tetragonal ScHfFeCu (P4mm) by r2SCAN -> spin wave (SW) bandwidth W_SW 357 meV